{"compound": "intermediate in the gas-phase exchange of ligands between CuI and BCl3 to give CuCl and BCl2I", "system": "spin singlet, original and newly formed bonds coexisting", "method": "ωB97X-D3(BJ)", "r(Cu–I) of the scissile bond [angstrom]": 2.46, "Mayer bond order (MBO) of the Cu–I bond cleaved during the reaction": 0.70, "r(B–Cl) of the scissile bond [angstrom]": 1.93, "Mayer bond order (MBO) of the B–Cl bond cleaved during the reaction": 0.86, "Cu-Cl bond distance (bond that forms during the reaction) [angstrom]": 2.27, "Mayer bond order for the copper–chlorine bond established in the course of the reaction": 0.49}